Computed values

Crystal	Symmetry	Theory	Real part of the dielectric function at 633 nm	Absorptive part ε_2 of the complex permittivity for 633 nm light
Sc2Nb3Ge3	Amm2	r2SCAN	4.4	21